DFT results

compound	space group	system	theory	remark	result	measured
Ge3IrNd	I4mm, no. 107	-	GGA-PBEsol	-	DOS within ~0.2 eV of EF 1.181 states/eV per atom; spin polarization near the Fermi level 76.56 %; largest on-site spin moment 3.066 μB	-
cubic gallium nitride	-	-	GW (G0W0 from PBE)	-	calculated minimum direct band gap 2.338 eV	band gap 3.3 eV (zincblende, low temperature)
ZnSnO3	R32	-	SevenNet-l3i5 (machine-learned potential)	-	bulk modulus B 151 GPa	-
Pb2Si	Imm2, no. 44	-	PET-OMAD-S (machine-learned potential)	-	isotropic shear modulus μ (Hill approximation) 13.36 GPa; Young's modulus (Voigt–Reuss–Hill average) 35.80 GPa; Hill-averaged Poisson ratio 0.340; vL (polycrystal) 2.732 km/s; vt (polycrystal) 1.345 km/s; Debye temperature ΘD from the average sound velocity 139.9 K	-
ordered Hf0.5Zr0.25Ti0.25S2	P-42m, no. 111	10 GPa	DFT-LDA	-	ΔV/V -7.269 %	-
AuMn	Pm-3m	-	GGA-PBE	not the ground state	DOS within ~0.2 eV of EF 0.561 states/eV per atom; average Fermi velocity 6.615 10⁵ m/s; spin polarization near the Fermi level -42.45 %; largest on-site spin moment 3.831 μB	AuMn (CsCl type, tetragonally distorted at room temperature, P4/mmm): ordered moment 4.6 μB (for Mn, extrapolated to 0 K)
CaGa2	P63/mmc	-	GGA-PBE	-	DOS within ~0.4 eV of EF 0.167 states/eV per atom	-
SnSi3C2Ge2	Cm	-	LAK	-	calculated VBM–CBM gap 0.31 eV	-